monoclinic InGaZnO$_4$ (IGZO) (space group P2/m, no. 10), Zn$_{\mathrm{Ga}}$-Zn$_{\mathrm{Ga}}$ complex, Ga and Zn ordered in rows, charge -1, spin 1/2, about Cs symmetry, nucleus: In with 6 O at 2.16 to 2.21 Å, 3.28 Å from the atom with the most spin | HSE06 | C$_Q$(¹¹⁵In) 148 MHz | asymmetry of the EFG tensor 0.33 | site spin magnetisation (Voronoi-cell integration) -0.002 electrons | l = 0 projected spin population in the atom's PAW sphere -0.001 electrons | PAW-sphere p spin population of the atom -0.001 electrons
cubic indium oxide, Va$_{\mathrm{In}}$ defect, charge 0, spin 1/2, on the In site with 6 O at a mean 2.19 Å, about C2 symmetry, nucleus: In with 6 O at 2.11 to 2.22 Å, 4.83 Å from the atom with the most spin, mean of 2 alike | PBEsol on HSE06 geometries | C$_Q$(¹¹⁵In) -111 MHz | site spin magnetisation (Voronoi-cell integration) 0.001 electrons